When rhombohedral Ga$_5$Al$_2$P$_2$As$_5$ (R3m, rhombohedral) (-1.5% [1-100] uniaxial strain) is calculated with PBE, the average lateral strain is 0.348 %.

We ran PBEsol on trigonal ordered Cd$_{0.5}$Zn$_{0.5}$S$_{0.75}$Se$_{0.25}$ (P3m1, trigonal) (+1% [0001] uniaxial strain) and found that its average lateral strain is -0.325 %.

When trigonal W$_2$TiReS$_8$ (tungsten titanium rhenium sulfide) (P3m1, trigonal) (+1% [11-20] uniaxial strain) is calculated with PBE+D3(BJ), the average lateral strain is -0.235 %.

We ran PBEsol on KNa3In2Al2 (P-4m2) (+1% uniaxial strain along [110]) and found that its average lateral strain is -0.262 %.